First-principles data

At the PBEsol level, tetragonal O₃PbTi (+3% uniaxial deformation along [110]) (remark: doubtful) shows an axial stress under uniaxial loading (tensile positive) of 5.595 GPa.